Computed values

## PtN₂O₂ (R3̄m, No. 166), +4.5% biaxial strain in the (0001) plane
BEEF-vdW results
V/N: 16 Å³ per atom

## Lu₂Al₂GaN₅ (R3̄m, No. 166), -2.4% uniaxial strain along [1-100]
r2SCAN meta-GGA results
V/N: 10 Å³ per atom

## TiTaHfAl₅ (P4/mmm, No. 123)
AM05 results
V/N: 16 Å³ per atom

## Pb₃STe₂ (C2/m, No. 12)
DFT (PBEsol) results
V/N: 31 Å³ per atom

## TiAs (P6₃/mmc, No. 194)
HSE06 hybrid DFT results
V/N: 17 Å³ per atom

## BaHBrCl (Pm, No. 6), +0.5% biaxial strain in the (001) plane
r2SCAN meta-GGA results
V/N: 27 Å³ per atom

## ordered ScSe₀.₅S₀.₅ (R3m, No. 160)
optB88-vdW results
V/N: 19 Å³ per atom

## ordered Mg₀.₅Zn₀.₅O (P3̄m1, No. 164), at 10 GPa
r2SCAN meta-GGA results
V/N: 9 Å³ per atom

## TiV₂C₂ (Immm, No. 71)
HSE06 hybrid DFT results
V/N: 11 Å³ per atom

## LaYO₃ (P2₁/m, No. 11)
DFT (PBEsol) results
V/N: 15 Å³ per atom

## Cd2Be2S3Se (Pmm2)
DFT (PBEsol) results
V/N: 20 Å³ per atom

## HfSnSe₂Te₂ (C2/m, No. 12), +2% biaxial strain in the (100) plane
r2SCAN+D3(BJ) results
V/N: 30 Å³ per atom

## CoAsO₄ (C2/m, No. 12)
r2SCAN+rVV10 results
V/N: 10 Å³ per atom

## Li3VSe2Te2 (Cmm2)
DFT (PBEsol) results
V/N: 31 Å³ per atom

## ordered Ba₀.₅Sr₀.₅AgGa (P3̄m1, No. 164)
HSE06 hybrid DFT results
V/N: 28 Å³ per atom

## MgInSc₂Ni (Cmcm, No. 63)
MACE-MPA-0 (machine-learned potential) results
V/N: 20 Å³ per atom